formula  space group  theory  remark  formation energy per atom [eV atom⁻¹]
triclinic GaHO₃S  P-1  DFT-HSE06  doubtful: it includes the strain energy of another functional's geometry  -1.11
tetragonal Ag₂Se₄W  I-42m  vdW-DF3-opt1  doubtful: it includes the strain energy of another functional's geometry  -0.16
orthorhombic Br₃Cs₄Cu  Cmmm  DFT-HSE06  -  -1.37
Mo2Sn2Se5S3  Pm  rev-vdW-DF2  -  -0.34